Calculated properties

1. LaLuO3 [P3m1]: DFT-r2SCAN (remark: doubtful) hole effective mass (harmonic mean over directions) 1.186 m₀
2. hexagonal PtSn: DFT-PBE D(E) averaged from about 0.2 eV below to about 0.2 eV above E_F 0.392 states/eV per atom, mean carrier speed at the Fermi energy 9.238 10⁵ m/s
3. indium aluminum phosphide InAlP2 [P-4m2], +1.6% biaxial strain in the (001) plane: GFN1-xTB (tight binding) (remark: without LO-TO splitting) highest Γ-point phonon frequency 355 cm⁻¹
4. 1T-GeSe2 [P-3m1], on the lattice of SnSe2: optB88-vdW (remark: doubtful) D(E) averaged from about 0.2 eV below to about 0.2 eV above E_F 0.378 states/eV per atom